CdCl2-type NiCl2 by rVV10 → bulk modulus 32 GPa [lab value: bulk modulus 25.3 GPa]